Calculations on adsorbed Si₂Cl₆ on the Si-terminated (011) facet of IrSi (axes chosen so that b < a < c) with rev-vdW-DF2 yield a ZPE change on adsorption of 0.02 eV, an adsorbate net charge from Bader charge analysis of -0.05 e, a ΔWF on adsorption, 1.57 nm² per adsorbate of -0.16 eV and a highest harmonic vibrational frequency of the adsorbate of 589 cm-1. With rev-vdW-DF2, we obtain for cyclic C(CH₂CH₃)CH₂CH₂CH₂CH adsorbed on the Ru(10-11) surface a ZPE change on adsorption of -0.09 eV, an adsorbate net charge from Bader charge analysis of -0.26 e, a ΔWF on adsorption, 0.93 nm² per adsorbate of -1.12 eV and a highest harmonic vibrational frequency of the adsorbate of 3016 cm-1. Calculations on TiI₄ on (131)-oriented C54 TiSi₂ with a mixed Si/Ti terminating layer (crystal axes chosen so that a < b < c) with rev-vdW-DF2 (remark: some starts fell apart, so it may be short-lived) yield a ZPE change on adsorption of 0.01 eV, an adsorbate net charge from Bader charge analysis of -0.69 e, a ΔWF on adsorption, 1.11 nm² per adsorbate of 0.13 eV and a highest harmonic vibrational frequency of the adsorbate of 253 cm-1. Calculations on IrF₃ adsorbed on IrAl(110) exposing both Al and Ir atoms with rev-vdW-DF2 yield a ZPE change on adsorption of 0.05 eV, an adsorbate net charge from Bader charge analysis of -1.23 e, a ΔWF on adsorption, 1.02 nm² per adsorbate of 0.82 eV and a highest harmonic vibrational frequency of the adsorbate of 597 cm-1. With rev-vdW-DF2, we obtain for cyclo[C(CH2)CHCHCHCH] adsorbed on Ir(111) a ZPE change on adsorption of 0.04 eV, an adsorbate net charge from Bader charge analysis of -0.15 e, a ΔWF on adsorption, 1.03 nm² per adsorbate of -1.18 eV and a highest harmonic vibrational frequency of the adsorbate of 3100 cm-1. With rev-vdW-DF2, we obtain for BH₂OC(CF₃)(CHC(CF₃)(O))/Cu(111) (remark: some starts fell apart, so it may be short-lived) a ZPE change on adsorption of -0.14 eV, an adsorbate net charge from Bader charge analysis of -1.10 e, a ΔWF on adsorption, 1.41 nm² per adsorbate of 0.37 eV and a highest harmonic vibrational frequency of the adsorbate of 3058 cm-1. With rev-vdW-DF2, we obtain for HN(CH₃)₂ on the (321) surface of molybdenum a ZPE change on adsorption of 0.06 eV, an adsorbate net charge from Bader charge analysis of 0.01 e, a ΔWF on adsorption, 1.11 nm² per adsorbate of -0.80 eV and a highest harmonic vibrational frequency of the adsorbate of 3270 cm-1. Calculations on NO adsorbed on the Mo/N-terminated (001) surface of β-Mo₂N with rev-vdW-DF2 yield a ZPE change on adsorption of 0.06 eV, an adsorbate net charge from Bader charge analysis of -1.28 e, a ΔWF on adsorption, 1.08 nm² per adsorbate of 0.27 eV and a highest harmonic vibrational frequency of the adsorbate of 791 cm-1. With rev-vdW-DF2, we obtain for SiCl₄(ads) on NiSi₂(111) with Si termination a ZPE change on adsorption of 0.02 eV, an adsorbate net charge from Bader charge analysis of -0.04 e, a ΔWF on adsorption, 1.15 nm² per adsorbate of -0.10 eV and a highest harmonic vibrational frequency of the adsorbate of 594 cm-1. Calculations on SiH4 adsorbed on Ru/Si-terminated CsCl-type RuSi(110) with rev-vdW-DF2 (remark: some starts fell apart, so it may be short-lived) yield a ZPE change on adsorption of 0.02 eV, an adsorbate net charge from Bader charge analysis of 0.07 e, a ΔWF on adsorption, 0.97 nm² per adsorbate of -0.22 eV and a highest harmonic vibrational frequency of the adsorbate of 2135 cm-1. Calculations on SiH₃N(CH₃)₂(ads) on Si-terminated MoSi₂(112), tetragonal phase with rev-vdW-DF2 yield a ZPE change on adsorption of 0.06 eV, an adsorbate net charge from Bader charge analysis of -0.06 e, a ΔWF on adsorption, 1.24 nm² per adsorbate of -0.99 eV and a highest harmonic vibrational frequency of the adsorbate of 3028 cm-1. Calculations on AlCl(ads) on Al₃Ta(110) with Al termination with rev-vdW-DF2 (remark: some starts fell apart, so it may be short-lived) yield a ZPE change on adsorption of 0.04 eV, a ΔWF on adsorption, 1.4 nm² per adsorbate of 0.41 eV and a highest harmonic vibrational frequency of the adsorbate of 508 cm-1. With rev-vdW-DF2, we obtain for HCOOH adsorbed on Co(0001) a ZPE change on adsorption of 0.01 eV, an adsorbate net charge from Bader charge analysis of -0.08 e, a ΔWF on adsorption, 0.85 nm² per adsorbate of -0.74 eV and a highest harmonic vibrational frequency of the adsorbate of 3001 cm-1. Calculations on SiI₃OC(CH₃)(CHC(CH₃)(O)) surface species on Si-terminated CoSi₂(111) with rev-vdW-DF2 (remark: a lower, chelated state may have been missed) yield a ZPE change on adsorption of -0.01 eV, an adsorbate net charge from Bader charge analysis of -1.37 e, a ΔWF on adsorption, 1.49 nm² per adsorbate of -0.41 eV and a highest harmonic vibrational frequency of the adsorbate of 3026 cm-1. Calculations on Al(CH3)2Cp adsorbed on Al/Rh-terminated RhAl(110) with rev-vdW-DF2 yield a ZPE change on adsorption of 0 eV, an adsorbate net charge from Bader charge analysis of -0.08 e, a ΔWF on adsorption, 1.01 nm² per adsorbate of -0.88 eV and a highest harmonic vibrational frequency of the adsorbate of 3090 cm-1. With rev-vdW-DF2, we obtain for CH3Cl adsorbed on Al-terminated Al3Ti(110) a ZPE change on adsorption of 0.02 eV, an adsorbate net charge from Bader charge analysis of -0.06 e, a ΔWF on adsorption, 1.4 nm² per adsorbate of -0.39 eV and a highest harmonic vibrational frequency of the adsorbate of 3090 cm-1. With rev-vdW-DF2, we obtain for SiHF₃ adsorbed on the (010) surface of NiSi with mixed Ni/Si termination (lattice parameters b < a < c) (remark: some starts fell apart, so it may be short-lived) a ZPE change on adsorption of -0.02 eV, an adsorbate net charge from Bader charge analysis of -0.15 e, a ΔWF on adsorption, 1.16 nm² per adsorbate of 0.56 eV and a highest harmonic vibrational frequency of the adsorbate of 1723 cm-1. With rev-vdW-DF2, we obtain for SiCl₄(ads) on Mo₅Si₃(110) with Si termination a ZPE change on adsorption of 0.02 eV, an adsorbate net charge from Bader charge analysis of -0.05 e, a ΔWF on adsorption, 1.01 nm² per adsorbate of -0.12 eV and a highest harmonic vibrational frequency of the adsorbate of 595 cm-1. With rev-vdW-DF2, we obtain for Al(CH₃CH(CH₂)CH₃)2F/NiAl(110) (Al/Ni termination) a ZPE change on adsorption of -0.04 eV, an adsorbate net charge from Bader charge analysis of -0.29 e, a ΔWF on adsorption, 1.64 nm² per adsorbate of -0.12 eV and a highest harmonic vibrational frequency of the adsorbate of 3014 cm-1. With rev-vdW-DF2, we obtain for Al(C2H5)2(dmap) adsorbed on Al-terminated θ-CuAl2(001) (dmap: 1-dimethylamino-2-propoxide) a ZPE change on adsorption of 0.01 eV, an adsorbate net charge from Bader charge analysis of -0.64 e, a ΔWF on adsorption, 1.83 nm² per adsorbate of -0.71 eV and a highest harmonic vibrational frequency of the adsorbate of 3066 cm-1. Calculations on N₂H₄ on the (211) surface of rhodium with rev-vdW-DF2 yield a ZPE change on adsorption of 0.08 eV, an adsorbate net charge from Bader charge analysis of 0.24 e, a ΔWF on adsorption, 1.07 nm² per adsorbate of -1.40 eV and a highest harmonic vibrational frequency of the adsorbate of 3419 cm-1.